First-principles data

monoclinic IrRh2Li3O6 (C2/m, No. 12) was studied in r2SCAN, where its calculated least direct gap with spin-orbit coupling equals 1.47 eV.
Within r2SCAN, cubic IrKRb2O6 (Fm-3m, No. 225) is found to have a calculated least direct gap with spin-orbit coupling of 0.61 eV.
Within r2SCAN+rVV10, triclinic SnKRbSe3 (P-1, No. 2) is found to have a calculated least direct gap with spin-orbit coupling of 2.07 eV.
monoclinic ThAu2Cs2Se4 (C2/m, No. 12) was studied in r2SCAN+rVV10, where its calculated least direct gap with spin-orbit coupling equals 1.20 eV.
Within r2SCAN+rVV10, monoclinic Sn2MgBr6 (C2/m, No. 12) is found to have a calculated least direct gap with spin-orbit coupling of 2.86 eV.
Within r2SCAN+rVV10, orthorhombic AlGaSr2Te5 (Cmc2_1, No. 36) is found to have a calculated least direct gap with spin-orbit coupling of 0.79 eV.
trigonal SrTlNaCl6 (P-31c, No. 163) was studied in r2SCAN+rVV10, where its calculated least direct gap with spin-orbit coupling equals 2.74 eV.
Au4ICl3 (Cmm2) was studied in r2SCAN+rVV10, where its calculated least direct gap with spin-orbit coupling equals 1.74 eV.
monoclinic HgK2TeSe (P2_1/m, No. 11) was studied in r2SCAN+rVV10, where its calculated least direct gap with spin-orbit coupling equals 1.13 eV.
Within r2SCAN+rVV10, PbSiH2F8 (C2/m) is found to have a calculated least direct gap with spin-orbit coupling of 4.96 eV.
Within r2SCAN, CaSc2HfS6 (R3) is found to have a calculated least direct gap with spin-orbit coupling of 2.18 eV.
Within r2SCAN, Ca2YTaN4 (P2/m) is found to have a calculated least direct gap with spin-orbit coupling of 0.26 eV.